{"compound": "tetragonal Ru3ScTa2", "space_group": "P4/mmm, #123", "method": "OFR2", "ΔEf [eV per atom]": -0.51}